Simulation summary

scalar-relativistic LDA gives an isolated neutral Kr–Cs atom pair (lowest potential curve found, separated-atom asymptote set to zero) (remark: not checked against measurements) an interaction energy (0.3 Å apart) of 11401.9 eV, an interaction energy (0.35 Å apart) of 7779.7 eV, an interaction energy (0.4 Å apart) of 5344.9 eV, an interaction energy (0.45 Å apart) of 3795.4 eV, an interaction energy (0.5 Å apart) of 2798.1 eV and an interaction energy (0.6 Å apart) of 1631.9 eV. scalar-relativistic Hartree-Fock predicts that an isolated pair of neutral B and O atoms (lowest electronic state found, relative to the separate atoms) (remark: not checked against measurements) has an interaction energy (0.25 Å apart) of 630.5 eV, an interaction energy (0.3 Å apart) of 423.8 eV, an interaction energy (0.35 Å apart) of 300.5 eV, an interaction energy (0.4 Å apart) of 223.1 eV, an interaction energy (0.45 Å apart) of 171.3 eV and an interaction energy (0.5 Å apart) of 129.6 eV. scalar-relativistic PBE0 gives an isolated neutral Be–Hf atom pair (lowest potential curve found, separated-atom asymptote set to zero) (remark: not checked against measurements; lacks spin-orbit coupling, which matters here) an interaction energy (0.7 Å apart) of 156.0 eV, an interaction energy (0.8 Å apart) of 95.69 eV, an interaction energy (0.9 Å apart) of 59.02 eV, an interaction energy (1 Å apart) of 36.60 eV, an interaction energy (1.1 Å apart) of 22.99 eV and an interaction energy (1.2 Å apart) of 14.77 eV. scalar-relativistic r2SCAN gives an isolated neutral H–Sc atom pair (lowest potential curve found, separated-atom asymptote set to zero) (remark: not checked against measurements) an interaction energy (0.05 Å apart) of 4308.9 eV, an interaction energy (0.07 Å apart) of 2754.1 eV, an interaction energy (0.1 Å apart) of 1646.1 eV, an interaction energy (0.125 Å apart) of 1167.1 eV, an interaction energy (0.15 Å apart) of 872.2 eV and an interaction energy (0.2 Å apart) of 540.8 eV. scalar-relativistic LDA gives an isolated pair of neutral Zr and Tl atoms (lowest electronic state found, relative to the separate atoms) (remark: not checked against measurements; lacks spin-orbit coupling, which matters here) an interaction energy (1.8 Å apart) of 9.596 eV, an interaction energy (2 Å apart) of 3.004 eV, an interaction energy (2.2 Å apart) of 0.086 eV, an interaction energy (2.4 Å apart) of -1.490 eV and an interaction energy (2.6 Å apart) of -2.113 eV. scalar-relativistic r2SCAN predicts that an isolated pair of neutral Zn and Ru atoms (lowest electronic state found, relative to the separate atoms) (remark: not checked against measurements) has an interaction energy (0.7 Å apart) of 589.7 eV, an interaction energy (0.8 Å apart) of 346.9 eV, an interaction energy (0.9 Å apart) of 213.3 eV, an interaction energy (1 Å apart) of 133.7 eV, an interaction energy (1.1 Å apart) of 84.35 eV and an interaction energy (1.2 Å apart) of 53.50 eV. scalar-relativistic Hartree-Fock gives an isolated neutral Sr–In atom pair (lowest potential curve found, separated-atom asymptote set to zero) (remark: not checked against measurements) an interaction energy (0.7 Å apart) of 948.3 eV, an interaction energy (0.8 Å apart) of 574.7 eV, an interaction energy (0.9 Å apart) of 353.8 eV, an interaction energy (1 Å apart) of 226.4 eV, an interaction energy (1.1 Å apart) of 150.4 eV and an interaction energy (1.2 Å apart) of 102.8 eV. scalar-relativistic ωB97M-V predicts that an isolated neutral S–Cu atom pair (lowest potential curve found, separated-atom asymptote set to zero) (remark: not checked against measurements) has an interaction energy (0.2 Å apart) of 8810.1 eV, an interaction energy (0.25 Å apart) of 5505.8 eV, an interaction energy (0.3 Å apart) of 3586.9 eV, an interaction energy (0.35 Å apart) of 2404.0 eV, an interaction energy (0.4 Å apart) of 1668.7 eV and an interaction energy (0.45 Å apart) of 1201.2 eV. scalar-relativistic CCSD(T) predicts that an isolated neutral Mg–Se atom pair (lowest potential curve found, separated-atom asymptote set to zero) (remark: not checked against measurements) has an interaction energy (1.8 Å apart) of 0.738 eV, an interaction energy (2 Å apart) of -1.160 eV and an interaction energy (2.2 Å apart) of -1.726 eV. scalar-relativistic MP2 gives an isolated neutral As–Mo atom pair (lowest potential curve found, separated-atom asymptote set to zero) (remark: not checked against measurements) an interaction energy (1 Å apart) of 159.5 eV, an interaction energy (1.1 Å apart) of 103.1 eV, an interaction energy (1.3 Å apart) of 42.49 eV, an interaction energy (1.4 Å apart) of 26.45 eV, an interaction energy (1.5 Å apart) of 15.52 eV and an interaction energy (1.6 Å apart) of 8.302 eV. scalar-relativistic CCSD(T) gives an isolated neutral Ar–Ca atom pair (lowest potential curve found, separated-atom asymptote set to zero) (remark: not checked against measurements) an interaction energy (1.1 Å apart) of 67.92 eV, an interaction energy (1.2 Å apart) of 48.96 eV, an interaction energy (1.3 Å apart) of 35.32 eV, an interaction energy (1.4 Å apart) of 25.60 eV, an interaction energy (1.5 Å apart) of 18.48 eV and an interaction energy (1.6 Å apart) of 13.25 eV. scalar-relativistic ωB97M-V gives an isolated neutral Tc–Ta atom pair (lowest potential curve found, separated-atom asymptote set to zero) (remark: not checked against measurements; lacks spin-orbit coupling, which matters here) an interaction energy (1.8 Å apart) of -2.734 eV and an interaction energy (2 Å apart) of -3.451 eV. scalar-relativistic LDA predicts that an isolated neutral F–Te atom pair (lowest potential curve found, separated-atom asymptote set to zero) (remark: not checked against measurements) has an interaction energy (1.1 Å apart) of 40.99 eV, an interaction energy (1.2 Å apart) of 21.90 eV, an interaction energy (1.3 Å apart) of 10.33 eV, an interaction energy (1.4 Å apart) of 3.413 eV, an interaction energy (1.5 Å apart) of -0.649 eV and an interaction energy (1.6 Å apart) of -2.956 eV. scalar-relativistic MP2 predicts that an isolated pair of neutral F and In atoms (lowest electronic state found, relative to the separate atoms) (remark: not checked against measurements) has an interaction energy (1.1 Å apart) of 42.22 eV, an interaction energy (1.2 Å apart) of 23.39 eV, an interaction energy (1.3 Å apart) of 11.45 eV, an interaction energy (1.4 Å apart) of 4.049 eV, an interaction energy (1.5 Å apart) of -0.448 eV and an interaction energy (1.6 Å apart) of -3.111 eV. scalar-relativistic r2SCAN predicts that an isolated pair of neutral Ga and As atoms (lowest electronic state found, relative to the separate atoms) (remark: not checked against measurements) has an interaction energy (0.25 Å apart) of 10396.5 eV, an interaction energy (0.3 Å apart) of 6847.2 eV, an interaction energy (0.35 Å apart) of 4512.8 eV, an interaction energy (0.4 Å apart) of 3100.3 eV, an interaction energy (0.45 Å apart) of 2221.2 eV and an interaction energy (0.5 Å apart) of 1621.0 eV. scalar-relativistic LDA predicts that an isolated neutral Cl–Tc atom pair (lowest potential curve found, separated-atom asymptote set to zero) (remark: not checked against measurements) has an interaction energy (0.6 Å apart) of 761.2 eV, an interaction energy (0.7 Å apart) of 463.0 eV, an interaction energy (0.8 Å apart) of 286.7 eV, an interaction energy (0.9 Å apart) of 173.7 eV, an interaction energy (1 Å apart) of 105.7 eV and an interaction energy (1.1 Å apart) of 65.73 eV. scalar-relativistic ωB97M-V gives an isolated neutral Cu–I atom pair (lowest potential curve found, separated-atom asymptote set to zero) (remark: not checked against measurements) an interaction energy (2.2 Å apart) of -2.942 eV. scalar-relativistic LDA predicts that an isolated neutral P–Mn atom pair (lowest potential curve found, separated-atom asymptote set to zero) (remark: not checked against measurements) has an interaction energy (1.1 Å apart) of 34.52 eV, an interaction energy (1.2 Å apart) of 21.16 eV, an interaction energy (1.3 Å apart) of 12.19 eV, an interaction energy (1.4 Å apart) of 6.068 eV, an interaction energy (1.5 Å apart) of 2.130 eV and an interaction energy (1.6 Å apart) of -0.329 eV. scalar-relativistic ωB97M-V gives an isolated pair of neutral Cd and Ba atoms (lowest electronic state found, relative to the separate atoms) (remark: not checked against measurements) an interaction energy (0.35 Å apart) of 9648.6 eV, an interaction energy (0.4 Å apart) of 6742.4 eV, an interaction energy (0.45 Å apart) of 4862.6 eV, an interaction energy (0.5 Å apart) of 3586.8 eV, an interaction energy (0.6 Å apart) of 2007.3 eV and an interaction energy (0.7 Å apart) of 1179.4 eV. scalar-relativistic LDA predicts that an isolated neutral As–Bi atom pair (lowest potential curve found, separated-atom asymptote set to zero) (remark: not checked against measurements; lacks spin-orbit coupling, which matters here) has an interaction energy (1.1 Å apart) of 146.5 eV, an interaction energy (1.2 Å apart) of 93.46 eV, an interaction energy (1.3 Å apart) of 59.89 eV, an interaction energy (1.4 Å apart) of 38.04 eV, an interaction energy (1.5 Å apart) of 23.49 eV and an interaction energy (1.6 Å apart) of 13.67 eV. scalar-relativistic CCSD(T) predicts that an isolated neutral Si–Mo atom pair (lowest potential curve found, separated-atom asymptote set to zero) (remark: not checked against measurements) has an interaction energy (1.2 Å apart) of 42.55 eV, an interaction energy (1.4 Å apart) of 16.40 eV, an interaction energy (1.5 Å apart) of 9.637 eV, an interaction energy (1.6 Å apart) of 5.204 eV, an interaction energy (1.8 Å apart) of 0.384 eV and an interaction energy (2 Å apart) of -1.395 eV. scalar-relativistic ωB97M-V predicts that an isolated neutral Ne–Bi atom pair (lowest potential curve found, separated-atom asymptote set to zero) (remark: not checked against measurements) has an interaction energy (0.25 Å apart) of 7995.9 eV, an interaction energy (0.3 Å apart) of 5153.4 eV, an interaction energy (0.35 Å apart) of 3489.0 eV, an interaction energy (0.4 Å apart) of 2453.4 eV, an interaction energy (0.45 Å apart) of 1766.8 eV and an interaction energy (0.5 Å apart) of 1292.6 eV. scalar-relativistic PBE0 predicts that an isolated neutral Ni–Pd atom pair (lowest potential curve found, separated-atom asymptote set to zero) (remark: not checked against measurements) has an interaction energy (0.7 Å apart) of 571.1 eV, an interaction energy (0.8 Å apart) of 332.1 eV, an interaction energy (0.9 Å apart) of 201.9 eV, an interaction energy (1 Å apart) of 125.3 eV, an interaction energy (1.1 Å apart) of 78.00 eV and an interaction energy (1.2 Å apart) of 48.36 eV. scalar-relativistic CCSD(T) predicts that an isolated neutral Ne–Pt atom pair (lowest potential curve found, separated-atom asymptote set to zero) (remark: not checked against measurements; lacks spin-orbit coupling, which matters here) has an interaction energy (0.9 Å apart) of 138.3 eV, an interaction energy (1 Å apart) of 86.39 eV, an interaction energy (1.1 Å apart) of 53.50 eV, an interaction energy (1.2 Å apart) of 32.77 eV, an interaction energy (1.3 Å apart) of 19.91 eV and an interaction energy (1.4 Å apart) of 12.06 eV.